Simulation summary

InAl5N6 (space group P3m1), neutral Al-on-In antisite, 48-atom cell by HSE06@PBE => computed widest gap near the Fermi level 3.307 eV, computed gap between filled and empty levels 3.307 eV
ZrTiO4 (space group Pmc21), (110) surface, 7.1 Å film by PBEsol => surface energy 0.4 J/m²
B2 IrAl (110) (space group #221), 19.0 Å thick film by PBEsol => mean distance to the nearest neighbour 2.543 Å, distance between the film's outermost nuclei 17.20 Å, shortest distance between two atoms 2.477 Å
trigonal Ti3W3Al2C4 (space group #164) by PBEsol (remark: doubtful: it includes the strain energy of another functional's geometry) => formation energy -0.4 eV per atom